DFT results

At the r2SCAN meta-GGA level, a Ti vacancy in a stack of monoclinic HfO2(010) between TiN(001) electrodes with 3.7 more O per nm² (electrode surface layer at interface 1, local coordination 5×N + 1×O, areal concentration 9.4×10¹³ cm⁻²) (remark: one site in one model; only its sign was checked against measurements) shows a ΔSBH for electrons (positive = increase in effective work function) of -0.03 eV.
At the r2SCAN meta-GGA level, interstitial hydrogen in a stack of amorphous Al2O3 sandwiched between Mo(110) electrodes (distance to the outermost electrode plane 1.3 Å, interface 1, sheet density 8.9×10¹³ cm⁻²) (remark: one site in one model; only its sign was checked against measurements) shows a ΔSBH for electrons (positive = increase in effective work function) of 0.01 eV.
According to r2SCAN meta-GGA, interstitial O in a stack of amorphous HfO2 sandwiched between Ti3AlC(001) electrodes (distance to the outermost electrode plane 1.8 Å, interface 2, sheet density 7.2×10¹³ cm⁻²) (remark: one site in one model; the oxide holds a little charge at the Fermi level; only its sign was checked against measurements) has a ΔSBH for electrons (positive = increase in effective work function) of 0.10 eV.
At the HSE06 hybrid DFT level, interstitial H in a stack of orthorhombic Hf0.5Zr0.5O2 between W(001) electrodes with 6.0 more O per nm² (in the outermost atomic layer of the electrode at interface 1, areal density 7.5×10¹³ cm⁻²) (remark: one site in one model; only its sign was checked against measurements) shows a ΔSBH for electrons (positive = increase in effective work function) of 0.02 eV.